Computed values

Formula & System & Theory & Remark & Result \\
\hline
a-InGaZnO4 & Zn atom (neighbours O at 1.95, 1.99, 2.05 and 2.13 Å; H at 1.69 Å; nearest metal Ga at 2.89 Å; 1.69 Å from the defect) at interstitial H (charge -1; as H on metal; nearest metals Zn at 1.7 Å, In at 1.8 Å, Ga at 2.9 Å, Zn at 3.0 Å and In at 3.2 Å) & r2SCAN meta-GGA & such values missed their lab check; a learned potential made the glass; usually not the lowest form at this charge; includes a lasting rearrangement of the glass & ⁶⁷Zn quadrupolar coupling constant C_Q 15.8 MHz; EFG asymmetry parameter η 0.48 \\
In-Ga-Zn oxide (amorphous, 1:2:1 metal atomic ratio) & Zn atom (with a share of the trapped electrons; neighbours O at 1.89, 1.98 and 2.04 Å; nearest metal Ga at 2.38 Å; 3.44 Å from the defect) at an O vacancy holding one H (charge -1; as H on metal; the missing O was bonded to 1 In, 2 Ga and 1 Zn; nearest metals Zn at 1.8 Å, In at 2.2 Å, Ga at 2.4 Å, Ga at 3.1 Å and Zn at 3.4 Å) & LAK on r²SCAN geometries & such values missed their lab check; a learned potential made the glass; it may ionize in a larger cell; metals trap two of the electrons, and in HSE06 such forms are almost never as stable as charge +1 & ⁶⁷Zn quadrupolar coupling constant C_Q 19.0 MHz; EFG asymmetry parameter η 0.49 \\
In-Ga-Zn oxide (amorphous, 1:1:2 metal atomic ratio) & Zn atom (bonded to 4 O; 2.59 Å from the defect) at interstitial H (charge +1; as a hydroxyl; nearest metals Zn at 2.3 Å, In at 2.5 Å, Zn at 2.6 Å, In at 2.7 Å and Zn at 3.2 Å) & HSE06 on r²SCAN geometries & such values missed their lab check; a learned potential made the glass; the sign means little, as η is near 1 & ⁶⁷Zn quadrupolar coupling constant C_Q -20.8 MHz \\
gallium zinc oxide (amorphous, 1 Ga per 1 Zn) & Zn atom (bonded to 4 O at 1.88 to 2.08 Å), quenched sample no. 1, free of defects & r²SCAN with semicore states & such values missed their lab check; a learned potential made the glass & ⁶⁷Zn quadrupolar coupling constant C_Q 39.0 MHz \\
In-Ga-Zn oxide (amorphous, 1:3:6 metal atomic ratio) & Zn atom (bonded to 4 O at 1.87 to 2.08 Å), quenched sample no. 1, free of defects & HSE06 on r²SCAN geometries & such values missed their lab check; a learned potential made the glass; the sign means little, as η is near 1 & ⁶⁷Zn quadrupolar coupling constant C_Q 25.2 MHz \\
amorphous In-Ga-Zn oxide (In:Ga:Zn = 2:1:2) & Zn atom (bonded to 4 O; 3.73 Å from the defect) at interstitial H (charge +1; as a hydroxyl; nearest metals Zn at 2.4 Å, Zn at 2.5 Å, In at 2.8 Å, Ga at 3.0 Å and In at 3.1 Å) & HSE06 on r²SCAN geometries & such values missed their lab check; a learned potential made the glass & ⁶⁷Zn quadrupolar coupling constant C_Q -23.2 MHz \\
amorphous In-Zn oxide (In:Zn = 1:3) & Zn atom (with a share of the trapped electrons; neighbours O at 1.99, 2.04 and 2.05 Å; nearest metal Zn at 2.37 Å; 2.03 Å from the defect) at interstitial H (charge -1; as a hydroxyl; nearest metals Zn at 2.0 Å, Zn at 2.2 Å, Zn at 2.6 Å, In at 2.6 Å and Zn at 2.7 Å) & r2SCAN meta-GGA & such values missed their lab check; a learned potential made the glass; it may ionize in a larger cell; metals trap two of the electrons, and in HSE06 such forms are almost never as stable as charge +1 & ⁶⁷Zn quadrupolar coupling constant C_Q 17.4 MHz; EFG asymmetry parameter η 0.33 \\
In-Ga-Zn oxide (amorphous, 3:1:2 metal atomic ratio) & Zn atom (bonded to 5 O; 3.35 Å from the defect) at interstitial H (charge -1; as H on metal; nearest metals Zn at 1.7 Å, In at 1.9 Å, In at 2.8 Å, Zn at 3.0 Å and Zn at 3.2 Å) & LAK on r²SCAN geometries & such values missed their lab check; a learned potential made the glass; usually not the lowest form at this charge; includes a lasting rearrangement of the glass & ⁶⁷Zn quadrupolar coupling constant C_Q 26.4 MHz \\
In-Ga-Zn oxide (amorphous, 1:3:2 metal atomic ratio) & Zn atom (bonded to 5 O; 3.49 Å from the defect) at an O vacancy (charge +2; the missing O was bonded to 2 Ga and 1 Zn; nearest metals Ga at 2.3 Å, Zn at 2.7 Å, Ga at 3.2 Å, Ga at 3.4 Å and Zn at 3.5 Å) & r2SCAN meta-GGA & such values missed their lab check; a learned potential made the glass & ⁶⁷Zn quadrupolar coupling constant C_Q 8.9 MHz; EFG asymmetry parameter η 0.43 \\
gallium zinc oxide (amorphous, 1 Ga per 5 Zn) & Zn atom (bonded to 4 O at 1.95 to 2.12 Å), quenched sample no. 2, free of defects & LAK on r²SCAN geometries & such values missed their lab check; a learned potential made the glass & ⁶⁷Zn quadrupolar coupling constant C_Q -19.7 MHz \\